Simulation summary

crystal	functional	remark	highest occupied eigenvalue relative to the bulk VBM [eV]	lowest empty level referenced to the bulk CBM [eV]
rutile SnO2 STGB with boundary plane (201) and tilt axis [010]	r2SCAN meta-GGA	from thin grains and few k-points, so it can be tenths of an eV off; the two grains' band edges are offset, which narrows the gap; may depend on the cell's size	-0.02	-0.18
Σ43 (335)[1-10] symmetric tilt grain boundary in rock-salt MgO	DFT (PBEsol)	from thin grains and few k-points, so it can be tenths of an eV off; the two grains' band edges are offset, which narrows the gap	0.18	-0.80
Σ11 (113)[1-10] symmetric tilt grain boundary in diamond-cubic Si	DFT (PBEsol)	from thin grains and few k-points, so it can be tenths of an eV off	-0.08	0.13
rutile TiO2 STGB with boundary plane (201) and tilt axis [010]	DFT (PBEsol)	from thin grains and few k-points, so it can be tenths of an eV off; the two grains' band edges are offset, which narrows the gap; may depend on the cell's size	-0.09	0.12